{"formula": "tetragonal Al1 Na1 Se2", "sg": "I4/mcm, no. 140", "case": "(1 0 0) facet, 15.1 Å thick film", "xc": "r2SCAN meta-GGA", "calculated band-gap energy [eV]": 3.0}
{"formula": "rhombohedral F2 Ni1 Pt1", "sg": "R-3m, no. 166", "case": "(11-20) facet, 7.0 Å thick film", "xc": "r2SCAN+rVV10", "calculated band-gap energy [eV]": 0.0}
{"formula": "Co1 Ga1 Mn1 Nb1", "case": "(110) surface slab, about 10 Å thick, with rhodium in place of the outermost cobalt", "xc": "optB86b-vdW", "calculated band-gap energy [eV]": 0.0}
{"formula": "trigonal Cu1 Te2 Zn1", "sg": "P3m1, no. 156", "case": "(11-20) facet, 6.2 Å thick film", "xc": "GGA-PBEsol", "calculated band-gap energy [eV]": 0.0}
{"formula": "trigonal Ba2 H2 Se1", "sg": "P-3m1, no. 164", "case": "(10-11) facet, 17.3 Å thick film", "xc": "HSE06 hybrid DFT", "calculated band-gap energy [eV]": 2.7}
{"formula": "In5P4Sb", "sg": "Cm", "xc": "GGA-PBEsol", "calculated band-gap energy [eV]": 0.0}
{"formula": "InAlS2", "sg": "C2", "case": "(100) surface, 15.0 Å film", "xc": "HSE06 hybrid DFT", "calculated band-gap energy [eV]": 1.7}
{"formula": "rhombohedral LiN3 (lithium azide)", "sg": "R-3m, no. 166", "case": "(11-20) facet, 8.1 Å thick film", "xc": "TM", "calculated band-gap energy [eV]": 3.3}